r2SCAN meta-GGA gives Y2O3 [P21/m] (+1.5% biaxial strain in the (010) plane) an average electron effective mass of 0.99 mₑ.

GGA-PBE gives Ga5AlAs6 [P3m1, no. 156] an average electron effective mass of 0.02 mₑ.

DFT-LDA gives Ga3Al2BN6 [Cm, no. 8] (at 4 GPa) an average electron effective mass of 0.30 mₑ.

GGA-PBEsol predicts that ordered PbZr0.5Ti0.5O3 [Pmm2, no. 25] (remark: doubtful) has an average electron effective mass of 1.03 mₑ.

r2SCAN meta-GGA predicts that Sn2S3Se [Imm2] (-1.2% uniaxial strain along [100]) has an average electron effective mass of 0.39 mₑ.

PBE+D3(BJ) gives Bi3InS3Se3 [R3m] (-1% biaxial strain in the (001) plane) an average electron effective mass of 0.18 mₑ.

GGA-PBE gives Ag6GeCrS8 [Pm, no. 6] (remark: doubtful: the gap is so narrow that the bands may be inverted) an average electron effective mass of 1.10 mₑ.

PW91 gives ordered Cd0.5Zn0.5MnTe2 [R3m, no. 160] an average electron effective mass of 0.82 mₑ.

GGA-PBE predicts that ordered Sc0.25Ga0.5Al0.25N [P3m1, no. 156] has an average electron effective mass of 0.23 mₑ.

AM05 predicts that Zn2HfSnO6 [R3] (+1.5% shear strain between [0001] and [11-20]) has an average electron effective mass of 0.28 mₑ.

revPBE+D3(BJ) gives Li4NH [I41/a] (-2% biaxial strain in the (100) plane) an average electron effective mass of 0.67 mₑ.

r2SCAN meta-GGA gives monoclinic HfO2 (-0.75% isotropic strain within the (001) plane) an average electron effective mass of 1.36 mₑ.

rev-vdW-DF2 gives Ge8S2Se5Te [Pm] (+2% uniaxial strain along [100], other dimensions held) (remark: doubtful: the result may have an error that comes from the set-up or the analysis) an average electron effective mass of 0.28 mₑ.

GGA-PBE predicts that ScGa3O6 [P-3m1] has an average electron effective mass of 0.28 mₑ.

rSCAN gives CsSr2AsI2 [P-6m2, no. 187] an average electron effective mass of 0.33 mₑ.

DFT-LDA gives InScO3 [R32] (on the lattice of InGaO3) an average electron effective mass of 0.36 mₑ.

mBJ gives ScYN2 [C2/m, no. 12] (remark: doubtful) an average electron effective mass of 0.32 mₑ.

GGA-PBE predicts that ordered Mg0.375Zn0.625S0.125Se0.875 [Pm, no. 6] (-1.5% isotropic strain within the (010) plane) has an average electron effective mass of 0.14 mₑ.

GGA-PBEsol gives scheelite-type NaReO4 (at the lattice parameters of AgReO4) an average electron effective mass of 2.95 mₑ.

r2SCAN meta-GGA gives MgLu2O4 [I4/mmm, no. 139] (at the lattice parameters of MgLa2O4) an average electron effective mass of 0.32 mₑ.

DFT-LDA predicts that ordered In0.25Ga0.25Al0.5P [R3m, no. 160] (+1.5% [0001] uniaxial strain) has an average electron effective mass of 0.32 mₑ.

GGA-PBEsol gives GeSiAs2O [Cc] (-3.6% biaxial strain in the (100) plane, other dimensions held) an average electron effective mass of 0.28 mₑ.

PBE+D3(BJ) predicts that a sheet of BaBrI has an average electron effective mass of 0.88 mₑ.

GGA-PBEsol predicts that Ca2HfZrO6 [P4/mmm] has an average electron effective mass of 0.50 mₑ.